Calculated properties

Crystal, Space group, Case, Theory, Remark, Result, lab value
YPd, Cmcm, -, TASK, not checked against measurements, ballistic conductance per area (across the (111) plane) 0.676 ×10¹⁵ S/m²; ballistic conductance per area (mean over all planes) 0.608 ×10¹⁵ S/m², -
system of two uncharged Si atoms in free space, -, "lowest electronic state found, spin-unrestricted", scalar-relativistic r2SCAN, -, net number of unpaired spins (1.3 Å apart) 0.00; net number of unpaired spins (1.4 Å apart) 0.00; net number of unpaired spins (1.5 Å apart) 0.00; net number of unpaired spins (1.6 Å apart) 0.00; net number of unpaired spins (1.8 Å apart) 2; net number of unpaired spins (2 Å apart) 2, -
orthorhombic LaGaO3, Pnma, -, HSE06 on r2SCAN+rVV10 geometries, -, calculated band gap 5.50 eV, band gap = 4.4 eV (orthorhombic perovskite)
AlH(CH3)2F* → AlH(CH3)F* + CH3* on Al-terminated γ-TiAl(110), -, -, harmonic transition-state theory on optB88-vdW//rev-vdW-DF2, the same calculation in rev-vdW-DF2 missed its lab check on barriers; further bonds break past the saddle, "log10 of the forward rate constant in s⁻¹ (200 °C) 7.6; log10 of the forward rate constant in s⁻¹ (300 °C) 8.2; log10 of the forward rate constant in s⁻¹ (400 °C) 8.6; log10 of the backward rate constant in s⁻¹ (300 °C, per site at unit coverages) 8.7", -
monoclinic HfO2, P21/c, "nitrogen substitutional on oxygen adjacent to a silicon substitutional on hafnium, charge 0, spin 1/2, on the O site with 4 Hf at a mean 2.20 Å, about C1 symmetry, nucleus: O with 1 Si at 1.65 Å and 2 Hf at 2.07 to 2.16 Å, 2.65 Å from the atom with the most spin", DD-PBE0 on HSE06 geometries, this charge is never the stable one, isotropic ¹⁷O hyperfine coupling a -5.68 MHz; axial ¹⁷O hyperfine coupling b (A∥ = a + 2b) -3.32 MHz; quadrupole coupling eQVzz/h of ¹⁷O -2.59 MHz; net spin on the atom (in its Voronoi cell) 0.018 electrons, -
Ti-segregated Mo(001)/TiN(001) coincidence interface, -, "substituting on the most compressed Mo site, one solute atom per 0.79 nm², matched at 8:9 surface cells, rotated by 45°, TiN strained by -0.7% and -0.7%", DFT-r2SCAN, "not checked against measurements; an idealized interface, with no sites tried inside the TiN", segregation energy from a substitutional site in bulk Mo (negative if bound) 0.14 eV, -
Os–Br bond scission on electron attachment to gas-phase OsBr giving Os⁻ and neutral Br, -, -, ωB97M-V//ωB97X-D3(BJ), "not checked against measurements; includes a large, rough spin-orbit shift", thermochemical threshold energy at 0 K 2.14 eV, -
W, Im-3m, "interstitial F at the 1/2⟨111⟩ screw dislocation, Burgers vector 1/2⟨111⟩, line along ⟨111⟩, one defect per 8.2 Å of line", DFT-PBEsol, -, distance from F to its nearest atom (in the bulk) 2 Å; Löwdin charge of F (in the bulk) -0.26 e, -
gas-phase reaction MoO2Br2 + cyclo[CH2SiH2CH2SiH2] → MoO2(CH2SiH2CH2SiH2Br)Br, -, second reactant: a molecular model of a carbosilane ring of two Si; surface modeled: a low-k organosilicate, ωB97X-D3(BJ), -, "activation entropy at 298 K and 1 bar (from separated reactants, singlet path) -186.4 J/(mol K); zero-point contribution to the activation enthalpy (from separated reactants, singlet path) 5.4 kJ/mol", -
Ge, -, "substitutional platinum dopant, at the measured lattice, charge -2", DFT-r2SCAN, such values missed their lab check; one k-point can split like atoms by about 0.3 eV, "initial-state Ge 2p binding-energy shift from the perfect crystal (one atom 2.4 Å from the defect's centre, the 3rd highest in value of 3 sorts there) -1.05 eV; initial-state Ge 2p binding-energy shift from the perfect crystal (mean over 2 atoms 2.4 Å from the defect's centre, the 2nd highest in value of 3 sorts there) -0.94 eV; initial-state Ge 2p binding-energy shift from the perfect crystal (one atom 2.4 Å from the defect's centre, the highest in value of 3 sorts there) -0.62 eV; initial-state Ge 2p binding-energy shift from the perfect crystal (mean over 2 atoms 3.8 Å from the defect's centre) -0.37 eV; initial-state Ge 2p binding-energy shift from the perfect crystal (mean over 2 atoms 3.9 Å from the defect's centre, the lower in value of 2 sorts there) -0.53 eV; initial-state Ge 2p binding-energy shift from the perfect crystal (mean over 2 atoms 3.9 Å from the defect's centre, the higher in value of 2 sorts there) -0.38 eV", -
polar orthorhombic (Pca21) Hf0.5Zr0.5O2 with C on 6.25% of the cation sites, -, "stress-free, one quasi-random Hf15Zr15C2O64 cell, lowest unconstrained path found for polarization reversal in 32 formula units", DFT-r2SCAN, not checked against measurements, switching barrier 41.5 meV per formula unit, -
an isolated pair of neutral H and Os atoms, -, "lowest electronic state found, relative to the separate atoms", scalar-relativistic PBE0, not checked against measurements, interaction energy (0.07 Å apart) 8261.0 eV; interaction energy (0.1 Å apart) 4703.8 eV; interaction energy (0.125 Å apart) 3219.3 eV; interaction energy (0.15 Å apart) 2303.8 eV; interaction energy (0.2 Å apart) 1279.8 eV; interaction energy (0.25 Å apart) 777.6 eV, -
diamond cubic Si, Fd-3m, "C on Si's site next to a vacancy of Si, net spin 1 μB at charge -1 and 0 μB at charge -2", DFT-HSE06, the spin is unsure, mass-weighted displacement ΔQ between the charge states (-1/-2) 4.23 amu^½ Å; largest displacement of an atom between the charge states (-1/-2) 0.43 Å, -
"2L Ga2S3 (α-In2Se3 type, fourfold sides inward, AcBbA BcCaB)", -, "sites lettered from the bottom, anions in capitals", HSE06-D3(BJ) on r2SCAN+rVV10 geometries, not checked against measurements, electrostatic potential step (vacuum above minus below) -2.2 mV, -
"SiH4 adsorbed on fluorinated α-Al2O3(1-102), with 8.2 terminal F and 8.2 bridging F per nm²", -, "coverage 0.82 per nm², intact", RPBE-D3//r2SCAN+rVV10, "not checked against measurements; the surface is metastable, as it has a lower form", adsorption energy (negative if bound) -0.18 eV, -
amorphous Ga2O3, -, "Ga atom (bonded to 4 O; 3.35 Å from the defect) at an O vacancy holding two H (charge +2; as one H on metal and a hydroxyl; the missing O was bonded to 4 Ga; nearest metals Ga at 1.8 Å, Ga at 2.1 Å, Ga at 2.2 Å, Ga at 2.4 Å and Ga at 3.3 Å)", DFT-r2SCAN, such values missed their lab check; a learned potential made the glass, quadrupole coupling C_Q of ⁷¹Ga 21.9 MHz; field-gradient asymmetry η 0.75, -
"initially bare TiN(100), then modified (N replaced by 2 O: 1.4 per nm²)", -, "recoil ejection of TiO from the surface, kick along the outward normal to the group TiO as a whole, which has 4 Ti-N and 1 Ti-O bonds to the surface and whose Ti lies 1.65 Å below the highest atom, 0.71 nm² cell at 0 K", DFT-r2SCAN, -, mean length of its Ti-N bonds to the surface (before the kick) 2.28 Å; length of its Ti-O bond to the surface (before the kick) 2.21 Å; Ti-O bond length within the group (before the kick) 1.66 Å; total Bader charge of the group (before the kick) 1.01 e; Bader charge of the kicked Ti (before the kick) 1.96 e; mean Bader charge of the N bonded to it (before the kick) -1.70 e, -
the gas-phase dissociative electron attachment e⁻ + HfCl4(NHMe2) → HfCl3(NHMe2)⁻ + Cl, -, -, PBE0-D3(BJ)//ωB97X-D3(BJ), not checked against measurements, thermochemical threshold energy at 0 K 4.43 eV, -
isolated Mn⁰–Ge⁰ atom pair, -, "lowest electronic state found, the interaction energy over the bare nuclei's repulsion", scalar-relativistic r2SCAN, not checked against measurements, screening function (1.2 Å apart) 0.00404; screening function (1.3 Å apart) 0.00276; screening function (1.4 Å apart) 0.00184; screening function (1.5 Å apart) 0.00117; screening function (1.6 Å apart) 0.000675; screening function (1.8 Å apart) 5.5e-05, -
interstitial H in amorphous In-Ga-Zn oxide (In:Ga:Zn = 1:1:4), -, "charge -1, with H bonded to Zn at 1.64 Å, Zn at 1.71 Å, and 2.58 Å from the nearest O", DFT-r2SCAN, a learned potential made the glass; this method's wavenumbers just missed their lab check, highest harmonic wavenumber of H 1676 cm-1; Bader charge of H -0.47 e, -
nickel incorporated substitutionally at one lattice site 1.9 Å into ferromagnetic cobalt from its (0001) surface, -, -, RPBE on rescaled rev-vdW-DF2 geometries, the same calculation in rev-vdW-DF2 missed its lab check on pure metals, "substitution energy (Ni taken from ferromagnetic solid Ni, Co returned to ferromagnetic solid Co) 0.02 eV; segregation energy (from the like site 4.0 Å deep, negative if this site is favored) 0.06 eV", -
amorphous WO3 with 4.1 OH per nm² (a model of tungsten's native oxide), -, "reaction O-H* + Hf(MeCp)2Me2 → O-Hf(MeCp)2Me* + CH4 (Hf(MeCp)2Me2 = dimethylbis(methylcyclopentadienyl)hafnium), 1.46 nm² cell", r2SCAN+rVV10, this method missed its lab check on barriers; one patch of a glass that a learned potential made, activation barrier (from the adsorbed state) 0.27 eV; transition-state energy (relative to the separated reactants) -0.72 eV, -
gaseous MoCl3(NEtMe), -, name: trichloro(ethylmethylamido)molybdenum, ωB97X-D3(BJ), -, zero-point energy 3.140 eV, -
aqueous Si-Si cleavage reaction between NH3 and the Si(SiH3)(OH)2-SiH3 cluster model of silicon, -, "3 further explicit waters, etchant at 1 mol/L, an alternative to the lowest path found, associative path", ωB97M-V/C-PCM//B3LYP-D4, this method missed its lab check, Gibbs energy barrier at 25 °C (largest rise from the reactants or any minimum reached first) 93.0 kJ/mol, -